DFT results

ZnZrY (Cmcm), neutral argon in an interstitial position (Arᵢ), 36-atom supercell, referenced to the pure elements
functional: SOGGA
remark: doubtful: it includes the strain energy of another functional's geometry
energy of formation: 4.3 eV

KHS (R3m), (11-20) surface, 12.3 Å film
functional: r2SCAN+rVV10
remark: doubtful: it includes the strain energy of another functional's geometry
surface energy: 0.3 J/m²

SrCo4RhP2 (Immm)
functional: PET-OMat-S (machine-learned potential)
polycrystalline transverse sound velocity: 3.085 km/s
Θ_D (elastic): 423.6 K

Ga₂InAg (P4/mmm)
functional: HSE12s
electronic DOS in a window of about ±0.4 eV centered on the Fermi energy: 0.331 states/eV per atom

Nb₂TiSi₂ (P4/mbm), aluminum on the silicon site (Al_Si), site fraction 1/12
functional: optB88-vdW
electronic DOS in a window of about ±0.4 eV centered on the Fermi energy: 0.374 states/eV per atom

Pt₂Co(110) surface (I4₁/amd), t_film = 6.7 Å
functional: PBEsol
mean nearest-neighbour distance: 2.522 angstrom
film thickness (nucleus to nucleus): 5.202 angstrom
minimum distance between any two atoms: 2.440 angstrom

RuCs₄O₄ (C2/m)
functional: r²SCAN
electron effective mass m*: 3.79 m₀

In₂TiZr₃Hf₂ (Fmmm)
functional: r²SCAN
volumetric mass density: 8.846 g/cm^3
mean nearest-neighbour distance: 3.109 angstrom
unit-cell parameter a: 8.786 angstrom
lattice constant b: 8.801 angstrom
c-axis lattice parameter: 8.818 angstrom
mean interatomic distance between titanium and its 12 nearest neighbouring atoms: 3.112 angstrom

B6N3P2As (P3m1), neutral P-on-B antisite (site 5 of 6), 48-atom cell
functional: HSE06
electronic DOS in a window of about ±0.4 eV centered on the Fermi energy: 0.082 states/eV per atom

Rh₃Ir, (111) thin film, ~11 Å thick, outermost Ir replaced by Sb
functional: LDA
WF: 5.0 eV

CrCuAl2 (P4/mmm), Ni substituting for Cr, 1 in 8
functional: HSE06
remark: doubtful
energy of substitution: -0.8 eV

manganese metagermanate (MnGeO₃) (C2/c), (001)-oriented surface, t_film = 7.7 Å
functional: r²SCAN
remark: not the ground state
surface energy: 1.3 J/m²